Cu1 Ga1 S2 (#40) by DFT (r2SCAN) -> energy relative to the ordered I4̄2d structure 50.80 meV atom⁻¹